Computed values

Task: estimate the r2SCAN meta-GGA result for TlSn4 [R-3m, No. 166].
Answer: mass per unit volume 6.71 g cm⁻³, cohesive energy Ec 2.93 eV atom⁻¹ and Fermi-level density of states 0.38 per eV per atom